[ωB97M-V/SMD//B3LYP-D4] aqueous cleavage of the Si-H bond of Si(SiH3)(NH2)(OH)-H (a cluster model of silicon with nitrogen) by F⁻, microsolvated by 3 extra waters, 1 mol/L etchant, associative route (remark: this method missed its lab check): Gibbs energy of the reactant complex relative to the separated reactants (25 °C) = 27.9 kJ/mol, Gibbs energy of the first transition state relative to the separated reactants (Si-F forms, 25 °C) = 68.7 kJ/mol, Gibbs energy of the first intermediate relative to the separated reactants (adduct, 25 °C) = 33.9 kJ/mol, Gibbs energy of the second transition state relative to the separated reactants (H transfer, 25 °C) = 63.0 kJ/mol, Gibbs energy of the second intermediate relative to the separated reactants (adduct, 25 °C) = 31.3 kJ/mol, Gibbs energy of the third transition state relative to the separated reactants (Si-O forms, 25 °C) = 63.4 kJ/mol
[ωB97M-V/SMD//B3LYP-D4] the aqueous cleavage of the Si-O bond of Si(OH)2-O in the ring Si(OH)2O(Si(OH)2O) (a cluster model of strained SiO2) by H3PO4, 3 further explicit waters, etchant at 1 mol/L, associative path (remark: this method missed its lab check): Gibbs energy of the reactant complex relative to the separated reactants (25 °C) = 19.4 kJ/mol, Gibbs energy of the first intermediate relative to the separated reactants (adduct, 25 °C) = 4.3 kJ/mol, Gibbs energy of the second transition state relative to the separated reactants (H transfer, 25 °C) = 9.2 kJ/mol, Gibbs energy of the second intermediate relative to the separated reactants (adduct, 25 °C) = 6.7 kJ/mol, Gibbs energy of the third transition state relative to the separated reactants (Si-O breaks and 3 H transfers, 25 °C) = 19.7 kJ/mol, Gibbs energy of the product complex relative to the separated reactants (25 °C) = -66.2 kJ/mol
[LC-ωPBE-D3(BJ)/SMD//B3LYP-D4] aqueous reaction between HF and SiH3-Cl that breaks the Si–Cl bond, microsolvated by 3 extra waters, 1 mol/L etchant, associative route (remark: this method missed its lab check): Gibbs energy of the reactant complex relative to the separated reactants (25 °C) = 24.9 kJ/mol, Gibbs energy of the first transition state relative to the separated reactants (Si-F forms and 2 H transfers, 25 °C) = 28.1 kJ/mol, Gibbs energy of the intermediate relative to the separated reactants (adduct, 25 °C) = 16.1 kJ/mol, Gibbs energy of the product complex relative to the separated reactants (25 °C) = -4.1 kJ/mol
[LC-ωPBE-D3(BJ)/SMD//B3LYP-D4] Si-Si cleavage step of SiGe etching by aqueous HF (modeled with the Si(GeH3)2(OH)-SiH3 cluster), microsolvated by 3 extra waters, 1 mol/L etchant, associative route (remark: this method missed its lab check): Gibbs energy of the reactant complex relative to the separated reactants (25 °C) = 17.9 kJ/mol, Gibbs energy of the first transition state relative to the separated reactants (Si-F forms and 2 H transfers, 25 °C) = 65.4 kJ/mol, Gibbs energy of the intermediate relative to the separated reactants (adduct, 25 °C) = 65.1 kJ/mol, Gibbs energy of the second transition state relative to the separated reactants (Si-Si breaks and 2 H transfers, 25 °C) = 111.8 kJ/mol, Gibbs energy of the product complex relative to the separated reactants (25 °C) = -75.4 kJ/mol
[ωB97M-V/C-PCM//B3LYP-D4] the aqueous cleavage of the Si-O bond of SiF3-OSO2OH (a cluster model of SiO2 in sulfuric acid) by H3PO4, 3 further explicit waters, etchant at 1 mol/L, associative path (remark: this method missed its lab check): Gibbs energy of the reactant complex relative to the separated reactants (25 °C) = -31.5 kJ/mol, Gibbs energy of the first transition state relative to the separated reactants (Si-O forms, 25 °C) = -20.4 kJ/mol, Gibbs energy of the first intermediate relative to the separated reactants (adduct, 25 °C) = -46.7 kJ/mol, Gibbs energy of the second transition state relative to the separated reactants (Si-O forms, 25 °C) = -21.6 kJ/mol, Gibbs energy of the second intermediate relative to the separated reactants (adduct, 25 °C) = -53.3 kJ/mol, Gibbs energy of the third transition state relative to the separated reactants (Si-O breaks and H transfer, 25 °C) = -14.0 kJ/mol
[PBE0-D3(BJ)/SMD//B3LYP-D4] HF2⁻ attack on a SiH2(OH)-Ge(SiH3)3 cluster representing SiGe with Si–Ge bond rupture in aqueous medium, microsolvated by 3 extra waters, 1 mol/L etchant, associative route (remark: this method missed its lab check): Gibbs energy of the reactant complex relative to the separated reactants (25 °C) = 13.0 kJ/mol, Gibbs energy of the first intermediate relative to the separated reactants (adduct, 25 °C) = 34.3 kJ/mol, Gibbs energy of the second intermediate relative to the separated reactants (with the bond broken and a new group on the center, 25 °C) = 3.2 kJ/mol, Gibbs energy of the third transition state relative to the separated reactants (H transfer, 25 °C) = 20.4 kJ/mol, Gibbs energy of the product complex relative to the separated reactants (25 °C) = -53.9 kJ/mol
[ωB97M-V/SMD//B3LYP-D4] hydrolysis of the Si–N bond in the silicon nitride cluster model Si(NHSiH3)2(NH2)-NHSiH3 by water in aqueous solution, in neat water with 3 additional explicit waters, associative route (remark: this method missed its lab check): Gibbs energy of the reactant complex relative to the separated reactants (25 °C) = 11.3 kJ/mol, Gibbs energy of the first transition state relative to the separated reactants (Si-O forms, 25 °C) = 85.8 kJ/mol, Gibbs energy of the first intermediate relative to the separated reactants (adduct, 25 °C) = 0.5 kJ/mol, Gibbs energy of the second transition state relative to the separated reactants (2 H transfers, 25 °C) = 54.0 kJ/mol, Gibbs energy of the second intermediate relative to the separated reactants (adduct, 25 °C) = 25.7 kJ/mol, Gibbs energy of the product complex relative to the separated reactants (25 °C) = -29.9 kJ/mol
[ωB97M-V/C-PCM//B3LYP-D4] NH2OH-induced In-O bond rupture in the In(OH)2(H2O)-OIn(OH)2(H2O) cluster model of In2O3 in aqueous media with the reagent's O as the donor atom, 3 additional explicit H₂O, etchant at 1 mol L⁻¹, path starting with binding of the new group at the metal center (remark: this method missed its lab check; includes the metal's uptake of water; the metal may hold too few waters; forms with a further bridge, which can be much lower, were left out): Gibbs energy of the reactant complex relative to the separated reactants (25 °C) = -38.4 kJ/mol, Gibbs energy of the first transition state relative to the separated reactants (In-O forms, 25 °C) = -12.6 kJ/mol, Gibbs energy of the first intermediate relative to the separated reactants (with the bond whole and a new group other than water on the metal, 25 °C) = -56.3 kJ/mol, Gibbs energy of the second intermediate relative to the separated reactants (with the bond whole and a new group other than water on the metal, 25 °C) = -61.6 kJ/mol, Gibbs energy of the third transition state relative to the separated reactants (In-O breaks, 25 °C) = -25.2 kJ/mol, Gibbs energy of the product complex relative to the separated reactants (25 °C) = -25.3 kJ/mol
[DLPNO-CCSD(T)/CBS//B3LYP-D4 plus ωB97M-V/SMD solvation] the aqueous cleavage of the Si-Cl bond of SiCl3-Cl by HF, 3 further explicit waters, etchant at 1 mol/L, associative path (remark: this method missed its lab check): Gibbs energy of the reactant complex relative to the separated reactants (25 °C) = 36.3 kJ/mol, Gibbs energy of the first transition state relative to the separated reactants (Si-F forms and 2 H transfers, 25 °C) = 68.9 kJ/mol, Gibbs energy of the intermediate relative to the separated reactants (adduct, 25 °C) = 7.6 kJ/mol, Gibbs energy of the second transition state relative to the separated reactants (Si-Cl breaks, 25 °C) = 22.5 kJ/mol, Gibbs energy of the product complex relative to the separated reactants (25 °C) = -0.5 kJ/mol
[ωB97M-V/C-PCM//B3LYP-D4] the aqueous cleavage of the Ti-O bond of Ti(OH)3-OTi(OH)3 (a cluster model of TiO2) by NH2OH (by its O), 3 further explicit waters, etchant at 1 mol/L, direct path with no adduct (remark: this method missed its lab check; includes the metal's uptake of water; the metal may hold too few waters; forms with a further bridge, which can be much lower, were left out): Gibbs energy of the reactant complex relative to the separated reactants (25 °C) = 0.7 kJ/mol, Gibbs energy of the product complex relative to the separated reactants (25 °C) = 43.9 kJ/mol
[PBE0-D3(BJ)/SMD//B3LYP-D4] the aqueous cleavage of the Si-N bond of Si(CH3)2(NH2)-NHSiH3 (a cluster model of SiCN) by water (helped by H3PO4), 3 further explicit waters, etchant at 1 mol/L, associative path (remark: this method missed its lab check): Gibbs energy of the reactant complex relative to the separated reactants (25 °C) = -27.2 kJ/mol, Gibbs energy of the first transition state relative to the separated reactants (Si-O forms, 25 °C) = 16.6 kJ/mol, Gibbs energy of the first intermediate relative to the separated reactants (adduct, 25 °C) = 3.2 kJ/mol, Gibbs energy of the second transition state relative to the separated reactants (2 H transfers, 25 °C) = 16.7 kJ/mol, Gibbs energy of the second intermediate relative to the separated reactants (adduct, 25 °C) = -31.6 kJ/mol, Gibbs energy of the third transition state relative to the separated reactants (Si-N breaks, 25 °C) = -19.0 kJ/mol
[DLPNO-CCSD(T)/CBS//B3LYP-D4 plus ωB97M-V/SMD solvation] wet chemical oxidation of the Si-Si bond of Si(OH)3-SiH3 (Si cluster model) with aqueous H2O2, stepwise oxidative pathway, 1 M etchant, 3 added explicit waters (remark: this method missed its lab check): Gibbs energy of the reactant complex relative to the separated reactants (25 °C) = 23.7 kJ/mol, Gibbs energy of the first intermediate relative to the separated reactants (adduct, 25 °C) = 80.9 kJ/mol, Gibbs energy of the second intermediate relative to the separated reactants (adduct, 25 °C) = 61.4 kJ/mol, Gibbs energy of the third transition state relative to the separated reactants (Si-O forms, Si-Si breaks, O-O breaks and 2 H transfers, 25 °C) = 100.8 kJ/mol, Gibbs energy of the product complex relative to the separated reactants (25 °C) = -540.4 kJ/mol